Calculated properties

At the r²SCAN+rVV10 level, monoclinic (P21/c) Hf0.5Zr0.5O2 with Mg on 3.12% of the cation sites and compensating vacancies on 1.56% of the O sites (clamped to the polar phase's (001) plane at 0% biaxial strain, in its own lowest orientation, one quasi-random Zr16Hf15MgO63 cell) shows a mean atomic charge of Mg from Bader analysis of 1.77 e, a mean atomic charge of Hf from Bader analysis of 2.72 e, a mean atomic charge of Zr from Bader analysis of 2.68 e and a mean atomic charge of O from Bader analysis of -1.36 e.